First-principles data

According to r2SCAN, AlVO3 (R-3) has a volume of 9.3 Å³ per atom. At the DD-r2SCANH with spin-orbit coupling level, barium gallium oxide (Ba3Ga4O9) (P-1, no. 2) shows a calculated band gap of 6.19 eV.